Calculated properties

r2SCAN meta-GGA predicts that the (010) surface of Nb3C (space group Pmmn) (remark: on (010), next to Nb) has a H2O dissociated-state energy with the fragments next to each other (r2SCAN meta-GGA) of -3.61 eV.
r2SCAN meta-GGA predicts that the (10-14) surface of TaUC2 (space group R-3m) (remark: on (10−14), O next to U, H to C) has a H2O dissociated-state energy with the fragments next to each other (r2SCAN meta-GGA) of -1.86 eV.
r2SCAN meta-GGA predicts that the (111) surface of Zn3Mo (space group Pm-3m) (remark: on (111), O next to Mo and Zn, H to Mo) has a H2O dissociated-state energy with the fragments next to each other (r2SCAN meta-GGA) of -1.29 eV.
r2SCAN meta-GGA predicts that the (110) surface of GaAu11Sr (space group C2/m) (remark: on the SrAu3 side of (110), O next to Au and Sr, H to Au) has a H2O dissociated-state energy with the fragments next to each other (r2SCAN meta-GGA) of -0.31 eV.
r2SCAN meta-GGA gives the (001) surface of HfZr2N (space group Cmc21) (remark: on the second side of (001), O next to Hf and Zr, H to N) a H2O dissociated-state energy with the fragments next to each other (r2SCAN meta-GGA) of -3.13 eV.
r2SCAN meta-GGA gives the (10-10) surface of Ru2B3 (space group P63/mmc) (remark: on (10−10), O next to B, H to Ru) a H2O dissociated-state energy with the fragments next to each other (r2SCAN meta-GGA) of -1.26 eV.
r2SCAN meta-GGA gives the (001) surface of Hf4C3 (space group C2/m) (remark: on (001), O next to Hf, H to C) a H2O dissociated-state energy with the fragments next to each other (r2SCAN meta-GGA) of -3.15 eV.
r2SCAN meta-GGA predicts that the (001) surface of Co3Ge2Si (space group P1) (remark: on the second side of (001), O next to Co and Ge, H to Co) has a H2O dissociated-state energy with the fragments next to each other (r2SCAN meta-GGA) of -0.18 eV.
r2SCAN meta-GGA predicts that the (111) surface of Ti3Co20B6 (space group Fm-3m) (remark: on the TiB3 side of (111), O next to Ti, H to B and Co) has a H2O dissociated-state energy with the fragments next to each other (r2SCAN meta-GGA) of -1.88 eV.
r2SCAN meta-GGA predicts that the (111) surface of Cu2Li (space group Fd-3m) (remark: on (111), O next to Cu and Li, H to Cu) has a H2O dissociated-state energy with the fragments next to each other (r2SCAN meta-GGA) of -1.69 eV.
r2SCAN meta-GGA predicts that the (01-12) surface of Ti3N2 (space group R-3c) (remark: on (01−12), O next to Ti, H to N) has a H2O dissociated-state energy with the fragments next to each other (r2SCAN meta-GGA) of -1.79 eV.
r2SCAN meta-GGA predicts that the (101) surface of L10 PtCo (space group P4/mmm) (remark: on (101), O next to Co, H to Co and Pt) has a H2O dissociated-state energy with the fragments next to each other (r2SCAN meta-GGA) of -0.60 eV.
r2SCAN meta-GGA predicts that the (012) surface of PtNi3Ge4 (space group P21/m) (remark: on (012), O next to Ge, H to Ni and Pt) has a H2O dissociated-state energy with the fragments next to each other (r2SCAN meta-GGA) of -0.64 eV.
r2SCAN meta-GGA gives the (011) surface of ZrHfN (space group Pmn21) (remark: on the Zr side of (011), O next to Zr, H to Hf and Zr) a H2O dissociated-state energy with the fragments next to each other (r2SCAN meta-GGA) of -3.64 eV.
r2SCAN meta-GGA predicts that the (14-50) surface of Co3Mn4 (space group R-3) (remark: on (14−50), O next to Mn, H to Co and Mn) has a H2O dissociated-state energy with the fragments next to each other (r2SCAN meta-GGA) of -1.97 eV.
r2SCAN meta-GGA gives the (131) surface of Ni5Mn (space group Cmmm) (remark: on (131), next to Mn and Ni) a H2O dissociated-state energy with the fragments next to each other (r2SCAN meta-GGA) of -1.26 eV.
r2SCAN meta-GGA gives the (103) surface of TiHf2N (space group Immm) (remark: on (103), O next to Hf, H to Hf and Ti) a H2O dissociated-state energy with the fragments next to each other (r2SCAN meta-GGA) of -3.28 eV.
r2SCAN meta-GGA gives the (010) surface of VMnB3 (space group Cmcm) (remark: on (010), next to Mn) a H2O dissociated-state energy with the fragments next to each other (r2SCAN meta-GGA) of -0.67 eV.
r2SCAN meta-GGA predicts that the (001) surface of SnPb3Ni4 (space group Pmmn) (remark: on (001), nearest to Ni and Pb) has a H2O dissociated-state energy with the fragments next to each other (r2SCAN meta-GGA) of -0.09 eV.
r2SCAN meta-GGA predicts that the (100) surface of SnZr3N (space group Pm-3m) (remark: on the Zr2N side of (100), O next to Zr, H to N) has a H2O dissociated-state energy with the fragments next to each other (r2SCAN meta-GGA) of -1.11 eV.
r2SCAN meta-GGA predicts that the (10-14) surface of ZrScN2 (space group R-3m) (remark: on (10−14), O next to Zr, H to N) has a H2O dissociated-state energy with the fragments next to each other (r2SCAN meta-GGA) of -0.99 eV.
r2SCAN meta-GGA predicts that the (130) surface of Zr4BN2 (space group Cmcm) (remark: on (130), O next to Zr, H to B and Zr) has a H2O dissociated-state energy with the fragments next to each other (r2SCAN meta-GGA) of -2.90 eV.
r2SCAN meta-GGA predicts that the (111) surface of Ru2ThB2 (space group Fddd) (remark: on (111), O next to Th, H to Ru) has a H2O dissociated-state energy with the fragments next to each other (r2SCAN meta-GGA) of -2.69 eV.
r2SCAN meta-GGA predicts that the (001) surface of TiHf3C4 (space group P4/mmm) (remark: on the second side of (001), O next to Hf, H to C) has a H2O dissociated-state energy with the fragments next to each other (r2SCAN meta-GGA) of -1.07 eV.
r2SCAN meta-GGA predicts that the (10-10) surface of Pb3CuHf5 (space group P63/mcm) (remark: on (10−10), next to Hf) has a H2O dissociated-state energy with the fragments next to each other (r2SCAN meta-GGA) of -2.00 eV.
r2SCAN meta-GGA gives the (11-20) surface of SnTi4Sb (space group P-6m2) (remark: on (11−20), next to Ti) a H2O dissociated-state energy with the fragments next to each other (r2SCAN meta-GGA) of -1.84 eV.
r2SCAN meta-GGA predicts that the (101) surface of GaTi5Sb2 (space group I4/mcm) (remark: on (101), next to Ti) has a H2O dissociated-state energy with the fragments next to each other (r2SCAN meta-GGA) of -3.79 eV.
r2SCAN meta-GGA gives the (001) surface of GdCo4Sn6 (space group I-42m) (remark: on (001), O next to Gd and Sn, H to Co and Gd) a H2O dissociated-state energy with the fragments next to each other (r2SCAN meta-GGA) of -1.31 eV.
r2SCAN meta-GGA gives the (001) surface of TaZrN (space group P4/nmm) (remark: on (001), O next to Zr, H to N) a H2O dissociated-state energy with the fragments next to each other (r2SCAN meta-GGA) of -0.88 eV.
r2SCAN meta-GGA predicts that the (11-20) surface of TaScN2 (space group P63/mmc) (remark: on (11−20), next to Sc and Ta) has a H2O dissociated-state energy with the fragments next to each other (r2SCAN meta-GGA) of -4.11 eV.
r2SCAN meta-GGA gives the (201) surface of Ir7Fe5 (space group Cmmm) (remark: on (201), O next to Fe and Ir, H to Ir) a H2O dissociated-state energy with the fragments next to each other (r2SCAN meta-GGA) of -0.96 eV.
r2SCAN meta-GGA gives the (10-12) surface of ZrHf2C3 (space group P-3m1) (remark: on (10−12), O next to Hf, H to C) a H2O dissociated-state energy with the fragments next to each other (r2SCAN meta-GGA) of -1.16 eV.